HSE06 on r2SCAN geometries run on reduced-density amorphous InGaZnO4 (ρ = 4.75 g cm⁻³), O atom (bonded to 2 In, 1 Ga and 1 Zn; 3.72 Å from the defect) at interstitial H (charge +1; as a hydroxyl; nearest metals Zn at 2.4 Å, Ga at 2.5 Å, Ga at 2.6 Å, In at 2.8 Å and In at 3.0 Å) (remark: such values missed their lab check; a learned potential made the glass; includes a lasting rearrangement of the glass) finished: quadrupole coupling C_Q of ¹⁷O = -3.22 MHz